{"formula": "elementary step Al(CH3CH(CH2)CH3)2* + TiBr4* → Al(CH3CH(CH2)CH3)2Br* + TiBr3* on γ-TiAl(110) with Al termination", "xc": "rev-vdW-DF2", "remark": "the program warned about an electronic state; close to its periodic image, so may depend on the cell's size", "d(Ti–Br) at the transition state for the bond being cleaved [Å]": 4.22, "d(Al–Br) at the transition state for the incipient bond [Å]": 3.26, "modulus of the imaginary harmonic frequency of the transition structure on a rigid slab [1/cm]": 32, "net Bader charge of the adsorbate at the transition state [e]": -2.18, "ZPE correction to the forward barrier [eV]": 0.00}
{"formula": "surface reaction Al(C2H5)2(ads) + TiBr4(ads) → Al(C2H5)2Br(ads) + TiBr3(ads) on Al-terminated Al3Ti(110)", "xc": "rev-vdW-DF2", "remark": "a reactant or product has no intact minimum", "d(Ti–Br) at the transition state for the bond being cleaved [Å]": 3.62, "d(Al–Br) at the transition state for the incipient bond [Å]": 2.74, "modulus of the imaginary harmonic frequency of the transition structure on a rigid slab [1/cm]": 37, "net Bader charge of the adsorbate at the transition state [e]": -1.57, "ZPE correction to the forward barrier [eV]": -0.01}